DFT results

Crystal, Symmetry, Theory, Largest local moment [Bohr magnetons], Magnetisation μ_0M [T], Magnitude of the spin polarization at the Fermi level [%], Energy of the lowest non-ferromagnetic order relative to the ferromagnetic state [meV per magnetic atom]
tetragonal MgMnHf₂N₄, I4̄m2, r²SCAN, 3.88, 0.58, 17, 21.7